First-principles data

| Formula | Case | Method | Remark | Result |
|---|---|---|---|---|
| NH2- and NH-containing a-Si3N4 in a rearranged atomic configuration | one impact of a neutral 25 eV Ar atom, incident along the normal, on a line that passes 1.32 Å from N 3.1 Å below the top and 1.86 Å from N 2.8 Å below the top, slab at 0 K | r2SCAN molecular dynamics | one trajectory, not a mean; a learned potential made the glass | largest depth attained by Ar along the inward normal from the uppermost host atom (negative above it) 2.56 angstrom; minimum over time of the distance from the projectile to the nearest H atom 2.01 angstrom; minimum over time of the distance from the projectile to the nearest N atom 1.90 angstrom; minimum over time of the distance from the projectile to the nearest Si atom 1.62 angstrom; largest kinetic energy acquired by a recoiling Si atom of the target 3.20 eV; largest kinetic energy acquired by a recoiling N atom of the target 3.28 eV |
| Cl-terminated Si(100)-(2×1) (one Cl per dimer atom) | one impact of a neutral 50 eV Ar atom, incident at 75° from the normal, on a line that passes 0.97 Å from Cl 1.9 Å above the top and 0.70 Å from Cl 1.9 Å above the top, slab at 0 K | r2SCAN molecular dynamics | one trajectory, not a mean | largest depth attained by Ar along the inward normal from the uppermost host atom (negative above it) -3.66 angstrom; minimum over time of the distance from the projectile to the nearest Cl atom 1.86 angstrom; largest kinetic energy acquired by a recoiling Si atom of the target 2.24 eV; largest kinetic energy acquired by a recoiling Cl atom of the target 3.07 eV |